Computed values

orthorhombic Sc$_3$NiZn$_2$(010) surface in Cmmm, d$_{slab}$ = 6.9 Å / MS-PBEl / work function: 3.86 eV